Calculated properties

formula  space group  case  theory  remark  result
amorphous Ga-Zn-O with Ga:Zn = 5:1  -  O atom (bonded to 2 Ga and 1 Zn; 3.39 Å from the defect) at an O vacancy holding one H (charge +1; as H on metal; the missing O was bonded to 2 Ga and 1 Zn; nearest metals Ga at 1.8 Å, Ga at 2.2 Å, Zn at 2.4 Å, Ga at 2.9 Å and Ga at 3.1 Å)  DFT-r2SCAN  such values missed their lab check; a learned potential made the glass  ¹⁷O quadrupolar coupling constant C_Q 5.87 MHz; quadrupole asymmetry parameter η 0.26
adsorbed COOH on Rh(211) with preadsorbed CO at 9.4 per nm²  -  simulation cell of 1.07 nm² in the surface plane  rev-vdW-DF2  the layer rearranges into a higher form than its reference, and a lower one may exist  net Bader charge of the adsorbate -0.12 e; change in work function due to adsorption -0.09 eV; highest unscaled harmonic adsorbate frequency ω_max 3223 cm^-1
monoclinic HfO₂  P2₁/c, no. 14  substitutional Ba impurity at the Hf site paired with a substitutional F impurity at the O site (Ba_{Hf}–F_{O}), O sublattice position coordinated by 3 Hf atoms, mean separation 2.08 Å, total spin magnetization 1 μB (charge state -2), 0 μB (charge state -3)  DFT-HSE06  it has rearranged away from the named sites; one charge is never the lowest (negative U); the host also self-traps holes; such energies were too low in their lab check  vertical emission energy for radiative hole capture at charge state -3 4.66 eV
Cl migration along the hcp Ru (10-11)[1-210] symmetric tilt GB  -  -  DFT-PBEsol  the same calculation in r2SCAN missed its lab check  energy difference between substitutional Cl and the most stable state of Cl there 0.00 eV; energy difference between the substitutional Cl–vacancy pair on Ru sites and the most stable state of Cl there 0.86 eV; energy of the Cl interstitial/interstitialcy relative to the lowest-energy Cl configuration there 1.63 eV
TaC  Fm-3m, no. 225  free-standing (100) slab, 2.23 nm thick,, conduction along [001] at 300 K, 10 atomic planes thick  PBEsol + non-self-consistent spin-orbit coupling on rescaled r²SCAN geometries  not checked against measurements  ballistic conductance per unit width at E − E_F = -0.2 eV 23.2 G₀/nm; ballistic conductance per unit width at E − E_F = -0.1 eV 23.8 G₀/nm; ballistic conductance per unit width at E − E_F = +0.1 eV 26.3 G₀/nm; ballistic conductance per unit width at E − E_F = +0.2 eV 30.3 G₀/nm
C_3≡Si• defect near the interface of SiO₂ on the polar faces of 4H-SiC  -  0.8 Å into the 4H-SiC from interface 1, the Si face, (0001), of 4H-SiC against SiO2, total charge 0, reaction: Si-H + H′2 → Si-H′ + HH′  DFT-r2SCAN  one path at one site in one model; an end point may not be fully relaxed; the reactants have a lower arrangement; the same calculation in HSE06 missed its lab check  E_TS − E_IS 2.65 eV
amorphous-phase In₂O₃  -  O atom (bonded to 4 In; 2.77 Å from the defect) at interstitial H (charge +1; as a hydroxyl; nearest metals In at 2.5 Å, In at 2.6 Å, In at 2.6 Å, In at 3.0 Å and In at 3.4 Å)  LAK on r²SCAN geometries  such values missed their lab check; a learned potential made the glass  ¹⁷O quadrupolar coupling constant C_Q 4.02 MHz
gaseous HfClBr  -  name: bromochlorohafnium  G0W0@ωB97X-D3(BJ)//ωB97X-D3(BJ)  not checked against measurements; spin-contaminated  binding energy of occupied level 7, counted from the highest, with levels of like energy grouped 24.7 eV
t-Hf₀.₅Zr₀.₅O₂:Zn (P42/nmc) with 3.12% Zn on the cation sublattice and 1.56% charge-compensating V_O on the O sublattice  -  epitaxially strained to the (111) plane of the polar phase at -2% biaxial strain, in its own lowest-energy orientation, single Zr₁₆Hf₁₅ZnO₆₃ SQS  DFT-PBEsol  the same calculation in r2SCAN+rVV10 missed its lab check; the tetragonal cell is distorted, and is tetragonal only on average  relative energy (polar Pca2_1 film = 0) 8.1 meV per formula unit
gas-phase reaction Ti(OMe)3(OSiMe3) → Ti(OMe)3 + OSiMe3  -  -  a collision-limit estimate on CCSD(T)//PBE0-D3(BJ)  not checked against measurements  log10 of an upper bound on the high-pressure rate constant in s⁻¹ at 200 °C -33.3; log10 of an upper bound on the high-pressure rate constant in s⁻¹ at 300 °C -24.0; log10 of an upper bound on the high-pressure rate constant in s⁻¹ at 400 °C -17.4
germanium (110), monolayer hydrogen-terminated (one H per top Ge atom), after 8.8 H per nm² are replaced by bromine  -  reaction H(surface) + HBr(g) → Br(surface) + H2(g), lateral cell area of 1.36 nm²  r²SCAN+rVV10  this method missed its lab check on metals; a rebuilt layer, which a real surface needn't reach  mean reaction energy between zero coverage and this coverage -0.63 eV; average reaction energy from 6.6 per nm² to this coverage -0.34 eV
SiH₃CH₃* → SiH₂CH₃* + H* on Si-terminated PtSi(011) (b < a < c) with 7.6 F nm⁻² preadsorbed  -  simulation cell of 1.58 nm² in the surface plane  harmonic transition-state theory on RPBE//rev-vdW-DF2  the surface itself rearranges; the layer rearranges into a lower form than its reference; an adsorbed state may be short-lived; the layer has a lower arrangement that the search missed; the saddle has no imaginary mode on a rigid slab; counts from the reactant's rearranged layer; the top may be too high, as its layer is in a higher form than the reactant's; may include a further rebuilding of the surface  300 °C reverse rate constant per site at unit coverages, log10(k/s⁻¹) 8.6